PtNi3 (space group R-3m)
functional: GGA-PBEsol
unit-cell edge length a: 2.599 Å
cell length c: 24.40 Å
calculated density: 12.96 g/cm^3
mean nearest-neighbour (NN) spacing: 2.472 Å
shortest nearest-neighbor distance: 2.430 Å

Tl₂GeS₃ (space group No. 2), Nb_Ge defect, 1-in-6 replacement
functional: r2SCAN+rVV10
unit-cell edge length a: 6.727 Å
lattice constant b: 6.689 Å
cell length c: 8.436 Å
average distance from the impurity site to the 4 nearest atoms: 2.324 Å
lattice volume change on a per-atom basis: 1.240 %

ordered Ta₀.₇₅Nb₀.₂₅C (space group No. 166), Ti_Ta defect (site 3 of 3), doped with 16.7% titanium
functional: r²SCAN
unit-cell edge length a: 3.149 Å
cell length c: 61.67 Å
average distance from the impurity site to the 6 nearest atoms: 2.206 Å
lattice volume change on a per-atom basis: -0.985 %

In₂Ga₄P₃As₃ (space group No. 1), Cd_In defect (next to 2 As and 2 P), 1-in-4 replacement
functional: r²SCAN
unit-cell edge length a: 3.933 Å
lattice constant b: 6.678 Å
cell length c: 10.75 Å
average distance from the impurity site to the 4 nearest atoms: 2.551 Å
lattice volume change on a per-atom basis: -0.614 %